Computed values

monoclinic-phase ZrO₂ (P21/c) with 6.25% of anion sites occupied by S (stress-free, Zr32O60S4 cell) was studied in GGA-PBEsol (remark: not checked against measurements), where its energy referenced to the polar Pca21 structure equals -68.1 meV per formula unit.
Within RPBE, interfacial diffusion of Zn at the Cu(111)/β-Si₃N₄(0001) coincidence interface (matched at 9:1 surface cells, rotated by 0°, Si3N4 strained by -0.3% and -0.3%) (remark: the same calculation in r2SCAN missed its lab check; an idealized interface; may depend on the cell's width) is found to have a Zn interstitial(cy) migration barrier along [-101] of 1.41 eV and a Zn interstitial(cy) migration barrier along [1-21] of 1.41 eV.
The reaction H2O(g) → OH* + H* (dissociative adsorption; OH goes to the In atom and H to the As atom) at a threefold atom at the trench's edge and the dimer atom that it bears (bare In and bare As) on clean β2(2×4) reconstruction of InAs(001) (2.96 nm² cell) was studied in r2SCAN+rVV10, where its d_O-In (new bond, final state) equals 2.01 Å and its d_H-As (new bond, final state) equals 1.51 Å.
The complex formed by substitutional calcium on the gallium site and the gallium self-interstitial in β-Ga₂O₃ [#12] (charge +1, spin 1/2, on the Ga site with 6 O at a mean 2.00 Å, about C1 symmetry, nucleus: O with 4 Ga at 1.90 to 2.11 Å, 2.92 Å from the atom with the most spin) was studied in PBEsol on HSE06 geometries (remark: this charge is never the stable one), where its ¹⁷O isotropic hyperfine coupling constant equals -76.0 MHz, its anisotropic part b of the ¹⁷O hyperfine interaction (A∥ = a_iso + 2b) equals -8.30 MHz, its e²qQ/h for ¹⁷O equals -1.88 MHz and its spin density integrated over the atom's Voronoi cell equals 0.063 electrons.
Within GGA-PBEsol, the band of the Ga-O stretch of OH bonded to Ga (the higher in wavenumber of 2 such; one mode per cell) at the reacting site before the step O-H* + SiMe3(NMe2) → O-SiMe3* + HNMe2 on amorphous InGaZnO4 with 6.9 OH per nm² (1.2 nm² cell) (remark: not checked against measurements; one small patch, and a learned potential made the glass; rough, from few k-points) is found to have an in-plane IR intensity per cell (x + y) of 79 km/mol.
Y on Hf's site next to interstitial H in HfO2 [Pca21] (charge -1, spin 1/2, about C1 symmetry) was studied in DD-PBE0 on HSE06 geometries (remark: this charge is never the stable one; the electron may be partly the host's own), where its total net spin on hydrogen atoms equals 0.47 electrons, its total net spin on hafnium atoms equals 0.09 electrons, its total net spin on oxygen atoms equals 0.45 electrons and its total net spin on yttrium atoms equals 0.00 electrons.
Si solute atom at an Au lattice site, coherent TB on (111), in cubic Au [#225] was studied in r2SCAN (VASP) (remark: not checked against measurements), where its segregation energy at the site closest to the fault plane (negative = bound) equals -0.022 eV.
Within r2SCAN meta-GGA, an O atom (bonded to 3 In; 3.29 Å from the defect) at an O vacancy holding one H (charge +1; as H on metal; the missing O was bonded to 1 In and 2 Ga; nearest metals Ga at 1.9 Å, Ga at 2.2 Å, In at 2.8 Å, In at 3.4 Å and In at 3.5 Å) in amorphous oxide with a metal composition of In:Ga:Zn = 3:1:1 (remark: such values missed their lab check; a learned potential made the glass) is found to have a nuclear quadrupole coupling constant C_Q of ¹⁷O of 4.69 MHz and an EFG asymmetry parameter η of 0.46.
Within r2SCAN + harmonic transition-state theory, an O vacancy near the interface of Al2O3 on cation-terminated In0.5Ga0.5As(001) (1.0 Å into the amorphous Al2O3 from interface 1, the upper cation-terminated (001) face of In0.5Ga0.5As against Al2O3, total charge +2, reaction: H in the O vacancy + H on a nearby anion → the vacancy + H2) (remark: one path at one site in one model; only H's modes are counted; no tunnelling; not checked against measurements) is found to have a ratio of forward rate constants for H and D, k_f(H)/k_f(D), at 125 °C of 2.9, a ratio of forward rate constants for H and D, k_f(H)/k_f(D), at 400 °C of 2.1, a k_r,H/k_r,D at 125 °C of 2.0 and a k_r,H/k_r,D at 400 °C of 1.9.
Within r2SCAN+rVV10, the band of the Si-O stretch of OH bonded to Si (mixed with the bend of OH bonded to Si; the higher in wavenumber of 2 such; one mode per cell) at the reacting site before the step O-H* + O-Ru(C5H5)* → (O)2Ru* + CpH (earlier: RuCp2 binds at O-H and loses Cp as CpH) on amorphous SiO₂ with a surface OH density of 4.1 nm⁻² (1.5 nm² cell) (remark: such values missed their lab check in r2SCAN+rVV10; one small patch, and a learned potential made the glass) is found to have a harmonic frequency of 1056 1/cm and a harmonic wavenumber with deuterium substituted for hydrogen of 1007 1/cm.
Ga on Si's site in 3C-SiC [F-43m] (net spin 1 μB at charge 0 and 0 μB at charge -1) was studied in HSE06 hybrid DFT (remark: such values missed their lab check), where its effective vibrational quantum ħΩ at charge 0 along the generalized coordinate Q between charge states 0 and -1 equals 42 meV, its reorganization energy in charge state -1, from the optimized geometry of charge state 0 equals 0.35 eV, its Huang–Rhys factor in charge state -1, starting from the geometry of charge state 0 equals 5.3, its effective vibrational quantum ħΩ at charge -1 along the generalized coordinate Q between charge states 0 and -1 equals 57 meV and its free-to-bound emission linewidth at 0 K (electron capture in charge state 0) equals 0.39 eV.
C on Al's site next to Ge on Al's site in alpha-Al2O3 [R-3c] (charge +1, spin 1/2, about C3 symmetry, nucleus: Al with 6 O at 1.88 to 1.96 Å, 2.75 Å from the atom with the most spin) was studied in r2SCAN on HSE06 geometries (remark: the isotropic part lacks core polarization), where its a_iso(²⁷Al) equals -7.24 MHz and its b(²⁷Al) = (A_∥ − A_iso)/2 equals 1.45 MHz.
Within r2SCAN meta-GGA, the complex formed by substitutional iron on the gallium site and a vacancy on the gallium sublattice in GaN (net spin 5 μB at charge -1 and 6 μB at charge -2) (remark: may be a broken-symmetry spin state; the spin is unsure; a lower electronic state was found; such barriers missed their lab check, and real ones can be far lower) is found to have a Marcus barrier for hole capture in charge state -2 of 0.81 eV.
Within transition-state theory with Eckart tunneling on r2SCAN-D4//ωB97X-D3(BJ), the gas-phase protolysis W(CH3)5(NH2) + NH3 → W(CH3)4(NH2)2 + CH4 (remark: the same calculation in ωB97M-V missed its lab check on rates) is found to have a log10 of the bimolecular rate constant in cm³/(molecule·s) at 100 °C (high-pressure limit) of -21.5, a log10 of the bimolecular rate constant in cm³/(molecule·s) at 200 °C (high-pressure limit) of -20.2, a log10 of the bimolecular rate constant in cm³/(molecule·s) at 300 °C (high-pressure limit) of -19.3 and a log10 of the bimolecular rate constant in cm³/(molecule·s) at 400 °C (high-pressure limit) of -18.6.
The band of the bend of CH bonded to two C and Ru (mixed with the C-C stretch of CH bonded to two C and Ru; the 4th highest in wavenumber of 6 such; 2 modes per cell) at the reacting site after the step RuCp2 → Ru(C5H5)* + C5H5* on bare tantalum (110) substrate (1.2 nm² cell) was studied in r2SCAN+rVV10 (remark: not checked against measurements; the product may have lower forms), where its IR intensity per cell from the dynamic dipole normal to the surface equals 0.3 km/mol.
Within r2SCAN+rVV10 on rescaled PBEsol geometries, step B, running along a close-packed row and exposing a triangular microfacet, on the titanium-terminated (111) surface of cubic TiN [#225] (unreconstructed, one layer high, from the vicinal (553) surface with terraces 11.2 Å wide, second lowest-energy edge termination in PBEsol at midway chemical potentials, whose least coordinated atom is Ti with 2 neighbours, with 0.33 fewer N atoms per period than the crystal and its terraces would have) (remark: this method missed its lab check; run without spin, though a magnetic state lies lower; the unreconstructed terrace may be unstable against steps) is found to have a step formation energy per period at chemical potentials midway between the elemental limits of 873 meV, a step energy per unit length at chemical potentials midway between the pure-element limits of 291.6 meV/Å, an E_step per period (Ti-rich, μ_Ti = μ of pure Ti) of 191 meV and an E_step per period (N-rich, μ_N = μ of pure N) of 1555 meV.
Within DD-PBE0 on HSE06 geometries, Pd on Ti's site in rutile TiO2 [P42/mnm] (charge +2, spin 1, about Cs symmetry, nucleus: Pd with 6 O at 1.94 to 1.97 Å, part of the defect, 1.94 Å from the atom with the most spin) (remark: transition-metal guests' couplings missed their lab check; a lower, rearranged state exists; the orbital term is left out, and may be large) is found to have a b(¹⁰⁵Pd) [A∥ = a + 2b] of -3.93 MHz.
Within HSE06 hybrid DFT, substitutional molybdenum on the lead site in tetragonal perovskite TiPbO₃ (remark: less sure for a partly filled d or f shell; the host's gap is unsure) is found to have an ε(2+/+) − E_v of 2.13 eV and an E_c − ε(2+/+) of 0.99 eV.
Within rev-vdW-DF2, BOC(CH3)(CHC(CH3)(O)) adsorbed on Ir(100) is found to have a nearest surface Ir distance from adsorbate B of 2.22 Å, a nearest surface Ir distance from adsorbate C of 2.11 Å, a nearest surface Ir distance from adsorbate O of 2.04 Å, a d(B–O) in the adsorbate of 1.41 Å, a max. O-C bond length (adsorbate) of 1.44 Å and a longest intra-adsorbate C-C bond length of 1.52 Å.
Within HSE06 hybrid DFT, Ge on Si's site next to Ge on Si's site in beta-Si3N4 [P63/m] (charge -1, spin 1/2, about C1 symmetry, nucleus: Ge with 4 N at 1.87 to 1.93 Å, part of the defect and with the most spin) (remark: this charge is never the stable one; the isotropic part lacks core polarization) is found to have an a_iso(⁷³Ge) of -573 MHz and a ⁷³Ge axial hyperfine parameter b (defined by A∥ = a + 2b) of -11.2 MHz.
the gas-phase protolysis SiH(CH3)3 + CH3C(O)OH → SiH(CH3)2(OC(CH3)(O)) + CH4 was studied in r2SCAN-D4//ωB97X-D3(BJ) (remark: the same calculation in ωB97M-V missed its lab check on activation energies), where its 298 K activation enthalpy for the singlet channel measured from the separated-reactant asymptote equals 136.1 kJ mol⁻¹.
Hf₀.₅Zr₀.₅O₂:Sc,P (9.38 and 9.38 cat%, respectively) in the monoclinic P21/c phase (stress-free, one quasi-random Hf13Zr13Sc3P3O64 cell) was studied in r2SCAN+rVV10 (remark: not checked against measurements), where its energy referenced to the polar Pca21 structure equals -76.8 meV per formula unit.
B on Ge's site next to Bi on Ge's site in diamond-cubic Ge [Fd-3m] (at the measured lattice, charge 0, atom: Bi with 1 B at 2.41 Å and 3 Ge at 2.70 Å, part of the defect) was studied in HSE06 ΔSCF on r2SCAN geometries (remark: such values missed their lab check, which had only other elements; one k-point can split like atoms by about 0.3 eV; the frozen core may make Bi's shifts too large), where its Bi 4f XPS chemical shift vs. Bi on the Ge site (q = +1) equals -0.24 eV.
Within G0W0@ωB97X-D3(BJ)//ωB97X-D3(BJ), gaseous ClCN (name: cyanogen chloride) (remark: not checked against measurements) is found to have a binding energy of occupied level 5 counted down from the HOMO, degenerate levels counted once of 28.1 eV and a binding energy of occupied level 6 counted down from the HOMO, degenerate levels counted once of 29.8 eV.
The reaction CH4(g) → CH3* + H* (dissociative adsorption; CH3 goes to the In rest atom and H to the In adatom) at an adatom and the nearest rest atom (bare In and bare In) on clean InN(0001)-(2×2) with In adatoms (1.30 nm² cell) was studied in r2SCAN+rVV10 (remark: not checked against measurements; its electronic state is in doubt; the surface has already gained unpaired spins), where its energy of adsorption before reaction, with negative values for bound states equals -0.32 eV.
One impact of a neutral 15 eV Ar atom on half-monolayer O on Mo(110), (2×1) structure with O in threefold-coordinated hollow sites (incident along the normal, aimed at a point 0.1 Å from the highest Mo atom, on a line that passes 1.77 Å from O 1.1 Å above the top and 1.78 Å from O 1.1 Å above the top, slab at 0 K, depths below the host's highest atom, negative above it) was studied in r2SCAN molecular dynamics (remark: one trajectory, not a mean), where its instantaneous penetration depth of the projectile at 64.5 fs equals -2.38 Å, its instantaneous penetration depth of the projectile at 77.2 fs equals -2.85 Å, its instantaneous penetration depth of the projectile at 89.8 fs equals -3.34 Å, its instantaneous penetration depth of the projectile at 115 fs equals -4.31 Å and its instantaneous penetration depth of the projectile at 127.5 fs equals -4.80 Å.
The ligand transfer F* + SiCl(CH3)3 → Cl* + SiF(CH3)3, which hands Cl to a top Mg atom (originally bonded to 5 F) on MgF2(110) (1.58 nm² cell) was studied in HSE06-D3(BJ)//r2SCAN+rVV10 (remark: not checked against measurements), where its E(most strongly bound state found) − E(separated reactants) equals -1.49 eV.
antipolar orthorhombic (Pbca) ZrO2 with Ce on 12.5% of the cation sites (clamped to the polar phase's (111) plane at 0% biaxial strain, in its own lowest orientation, one quasi-random Zr28Ce4O64 cell) was studied in GGA-PBEsol (remark: not checked against measurements), where its energy difference from the polar Pca2_1 film, E − E_film(Pca2_1) equals -1.1 meV per formula unit.
a regular Ge-Ge bond near the GeO₂/Ge(001) interface (model 2) (0.0 Å into the Ge from interface 1, total charge 0, reaction: Ge-Ge + H2 → Ge-H + H-Ge) was studied in r2SCAN+rVV10 (remark: one path at one site in one model; not checked against measurements), where its E_IS relative to neutral site + H₂(g) equals 0.18 eV, its saddle-point energy relative to the neutral site and H₂ at infinite separation equals 2.31 eV and its ΔE_FS vs. neutral site + H₂(g) equals 0.73 eV.
Within GGA-PBEsol, diffusive transport of H in a bulk bcc Nb matrix (remark: the same calculation in r2SCAN missed its lab check) is found to have a ΔE_sub of H relative to the most stable H state there of 2.51 eV and an energy of the H interstitial relative to the lowest-energy H configuration there of 0.00 eV.
the reaction Al(CH3CH(CH2)CH3)3* → Al(CH3CH(CH2)CH3)2* + CH3CH(CH2)CH3* on Al-terminated θ-CuAl2(001) precovered with 7.1 Cl per nm² (1.83 nm² cell) was studied in rev-vdW-DF2 (remark: the surface itself rearranges; the layer rearranges into a higher form than its reference, and a lower one may exist), where its stretched Al-C bond length in the TS geometry (bond breaking) equals 2.74 Å, its magnitude of the TS imaginary frequency with the slab atoms held fixed equals 72 1/cm and its E_ZPE(TS) − E_ZPE(IS) equals 0.05 eV.
Within DD-PBE0 + transition-state theory with r2SCAN prefactors, interstitial H in amorphous In-Ta oxide (In:Ta = 5:1) (mean over sites) (remark: a learned potential made the glass; not checked against measurements; leaves out hops that are too fast for the theory, which lowers the mean) is found to have a log10 proton hopping rate [s⁻¹], lowest-E_a jump to a neighboring O, charge +1, 400 °C of 8.4.